Simulation summary

At the r2SCAN+D4 level, gallium(III) phosphide (R-3m) shows a lowest zone-center optical phonon frequency (negative if imaginary) of 76.08 cm^-1, an average high-frequency dielectric constant of 10.91 and a long-wavelength refractive index n∞ averaged over polarisation directions of 3.303. Experiment gives GaP (sphalerite, F-43m) a refractive index of 3.2. Experiment gives GaP (zincblende, F-43m) an electronic permittivity of 9.11 (300 K, derived from refractive index data).